Computed values

Formula & Symmetry & Case & Method & Remark & Result \\
\hline
TiWC & P3m1 & at 2.5 GPa & DFT (PBEsol) & without LO-TO splitting & top optical phonon 697 cm⁻¹ \\
Al$_6$PN$_5$ & P31m & - & PET-OMAD-S (machine-learned potential) & - & volume 11.7 Å³ per atom \\